{"formula": "isolated Re adatom on the clean (001) surface of tetragonal β-Mo₂N-type W₂N", "xc": "rev-vdW-DF2", "remark": "the same calculation in r2SCAN+rVV10 missed its lab check on metal adatoms; functionals disagree on its spin; the surface is metastable, as it has a lower form; one such structure, met by chance", "E_ads (free-atom reference) after it has entered or rearranged the surface [eV]": -7.177}
{"formula": "Ta/Zn(0001) (single adatom, B step, triangular microfacet)", "xc": "r2SCAN+rVV10", "remark": "this method missed its lab check on metal adatoms; probably depends on the cell's size; one such structure, met by chance", "E_ads (free-atom reference) after it has entered or rearranged the surface [eV]": -6.382}
{"formula": "one rhenium atom adsorbed on a 1T-phase SnS₂ monolayer", "xc": "r2SCAN+rVV10", "remark": "this method missed its lab check on metal adatoms; a lower site may have been missed; may depend on the cell and k-mesh; one such structure, met by chance", "E_ads (free-atom reference) after it has entered or rearranged the surface [eV]": -5.244}
{"formula": "single Zn adatom on clean InP(110)", "xc": "r2SCAN+rVV10", "remark": "this method missed its lab check on metal adatoms; one such structure, met by chance", "E_ads (free-atom reference) after it has entered or rearranged the surface [eV]": -1.524}